Computed values

Ba2GdSbO6 (space group P4/mmm), P4/mmm order with 67% unlike pairs
functional: PBEsol+SOC
total magnetic moment per atom: 0.70 Bohr magnetons per atom